Simulation summary

CaWO4 [I41/a], +1.5% uniaxial strain along [001] by r²SCAN => strain energy E$_{s}$ 0.836 meV per atom, uniaxial stress (+ tensile, − compressive) 1.643 GPa
Ge2Te5 [C2/m], +3.6% shear strain between [100] and [010] by vdW-DF-C09 => strain energy E$_{s}$ 2.700 meV per atom, shearing stress (τ) 0.757 GPa
Mo$_{3}$PtS$_{7}$Te [Pm, no. 6], +2.4% axial strain along [100] at fixed cross-section by GFN1-xTB (tight binding) (remark: doubtful: it relaxed to a cell whose proportions differ from the given one's by over 8%) => strain energy E$_{s}$ 3.666 meV per atom, uniaxial stress (+ tensile, − compressive) 2.452 GPa
Ca$_{3}$Mg [Cmcm, no. 63], +1.5% axial strain along [001] at fixed cross-section by PET-OMat-S (machine-learned potential) => strain energy E$_{s}$ 0.756 meV per atom, uniaxial stress (+ tensile, − compressive) 0.422 GPa
Nb$_{5}$V$_{2}$ [I4/mmm, no. 139], (001) in-plane biaxial strain of -2.4% by r²SCAN => strain energy E$_{s}$ 17.06 meV per atom, average in-plane normal stress (+ tensile, − compressive) -6.642 GPa
Cu4Cd2HfSnS8 [Amm2], +0.8% uniaxial strain along [100] by r²SCAN => strain energy E$_{s}$ 0.268 meV per atom, uniaxial stress (+ tensile, − compressive) 0.573 GPa
Co$_{2}$B [I4/mcm, no. 140], +1% axial strain along [110] at fixed cross-section by PET-OMat-S (machine-learned potential) => strain energy E$_{s}$ 1.104 meV per atom, uniaxial stress (+ tensile, − compressive) 4.068 GPa
C$_{5}$FeO$_{5}$ [C2/c, no. 15], (001)-plane biaxial strain: +2%, cell clamped out of plane by rVV10 => strain energy E$_{s}$ 0.861 meV per atom, average in-plane normal stress (+ tensile, − compressive) 0.389 GPa
NaSbO$_{3}$ [Cmcm, no. 63], +1% axial strain in the [010] direction by PBEsol => strain energy E$_{s}$ 0.905 meV per atom, uniaxial stress (+ tensile, − compressive) 2.575 GPa
zinc-blende GaN [F-43m], +0.8% uniaxial strain along [110] by PET-OMat-S+D3(BJ) (machine-learned potential) => strain energy E$_{s}$ 0.683 meV per atom, uniaxial stress (+ tensile, − compressive) 2.297 GPa
Cu$_{4}$P$_{3}$S$_{4}$ [P-1, no. 2], (001) in-plane biaxial strain of -0.8% by MACE-MPA-0 (machine-learned potential) => strain energy E$_{s}$ 0.434 meV per atom, average in-plane normal stress (+ tensile, − compressive) -0.473 GPa
In3Ga4Sb4As3 [R3m], +2.4% biaxial strain in the (0001) plane by MACE-MPA-0 (machine-learned potential) => strain energy E$_{s}$ 9.824 meV per atom, average in-plane normal stress (+ tensile, − compressive) 2.156 GPa